Simulation summary

AuBaSeF in P4/nmm, No. 129, cell parameters taken from BaAgSeF; PBEsol; hole effective mass (harmonic mean over directions) 0.404 m_e; C$_{11}$ 103.3 GPa; C$_{12}$ 33.11 GPa; C$_{13}$ 46.87 GPa; C$_{33}$ 65.73 GPa
MgWN2 in P63/mmc, +2% biaxial strain in the (0001) plane, other dimensions held; HSE06; calculated minimum vertical band gap 2.362 eV; hole effective mass (harmonic mean over directions) 0.353 m_e; E(ε) − E(0) 18.70 meV atom⁻¹; average in-plane stress (tensile positive) 15.14 GPa
ScHfIn4 in F-43m; AM05; E$_{form}$ -0.07 eV per atom
ScGe$_3$O$_6$H$_3$ in R3m, No. 160; TPSS (remark: doubtful); hole effective mass (harmonic mean over directions) 4.323 m_e
NiCoZr$_2$Si$_2$ in C2/m, No. 12, +0.75% uniaxial deformation along [100]; r²SCAN; lattice constant a 9.701 angstrom; lattice constant b 3.590 angstrom; c lattice constant 5.088 angstrom; ρ 6.678 g/cm^3; mean nearest-neighbour distance 2.465 angstrom; shortest Co nearest-neighbour distance 2.320 angstrom
W$_2$V$_5$ in R-3m, No. 166; r²SCAN; cell volume per atom 14.0 Å3/atom
Ga$_3$In$_4$P$_3$As$_4$ in R3m, No. 160, at 6 GPa; HSE06; lattice constant a 4.020 angstrom; c lattice constant 69.35 angstrom; ρ 5.446 g/cm^3; mean nearest-neighbour distance 2.425 angstrom; shortest As nearest-neighbour distance 2.392 angstrom; largest As–ligand distance in the first coordination shell 2.577 angstrom
ScCuRbF$_6$ in P312, No. 149, cell parameters taken from RbCuAlF$_6$; PBEsol; magnetic moment 0.11 μB per atom
In2AlGaSe6 in P1, +2.25% strain applied along the [001] axis; SevenNet-0 (machine-learned potential); cell volume per atom 28.7 Å3/atom
PtN2 in Pa-3, -0.8% biaxial strain in the (001) plane; LDA (remark: doubtful); hole effective mass (harmonic mean over directions) 0.271 m_e
Ta2Zn in Fmmm, -1% uniaxial strain along [010]; r²SCAN; optical reflectance for 589 nm light 52.10 %; real refractive index (589 nm) 2.924; extinction coefficient κ (λ = 589 nm) 3.003; real refractive index (193 nm) 1.515; extinction coefficient κ (λ = 193 nm) 2.329
Ga$_2$CdZnCu$_2$S$_6$ in P1, No. 1, ε$_{biax}$ = -1.2% in the (001) plane; LDA; electron effective mass 0.13 m_e
manganese diboride in P6/mmm, No. 191; PBEsol; lattice constant a 2.987 angstrom; c lattice constant 2.881 angstrom; ρ 5.710 g/cm^3; mean nearest-neighbour distance 1.899 angstrom; vs experiment: a = 3.007, c = 3.037 Å (AlB2 type), density 5.3 g/cm³ (hexagonal, 298 K)
AgMo in R-3m, No. 166; HSE12s; density of states within about 0.2 eV of the Fermi energy 0.561 states/eV per atom; Fermi velocity averaged over the Fermi surface 8.382 10⁵ m/s
Al$_4$Cu$_3$Co$_2$ in Pmmm, No. 47; mBEEF; magnetic moment 0.42 μB per atom
RhV$_5$Si$_2$ in P-4m2, No. 115; r²SCAN; E$_{form}$ -0.61 eV per atom
FePt3Ni2 in Cmmm; SevenNet-0 (machine-learned potential); E$_{form}$ -0.14 eV per atom
Al$_3$InAs$_2$P$_2$ in P3m1, No. 156, -1.5% uniaxial deformation along [11-20]; GFN1-xTB (tight binding); E(ε) − E(0) 1.193 meV atom⁻¹; σ$_{uniaxial}$ (tensile > 0) -1.155 GPa
AuCsSe$_2$ in P4/mbm, No. 127, at 2 GPa; MACE-MPA-0+D3(BJ) (machine-learned potential); cell volume per atom 29.9 Å3/atom
AuRhO2 in R-3m; PBEsol+DMFT; maximum dynamically screened moment of a d shell in the paramagnetic state 0.000 Bohr magnetons; largest instantaneous d-shell magnetic moment 1.009 Bohr magnetons
Hf$_4$CN$_2$ in P1, No. 1; r²SCAN; density of states within about 0.4 eV of the Fermi energy 0.273 states/eV per atom; energy difference ΔE with respect to the C2/m ordered configuration -36.04 meV atom⁻¹
SnBa$_4$Br$_{10}$ in I4/m, No. 87; PET-OMat-S (machine-learned potential); E$_{form}$ -2.07 eV per atom
Fr$_9$SbAs$_2$ in Immm, No. 71; HSE06; calculated band-gap energy 0.35 eV
SnSi$_5$C$_3$Ge$_3$ in P3m1, No. 156; rSCAN; E$_{form}$ 0.28 eV per atom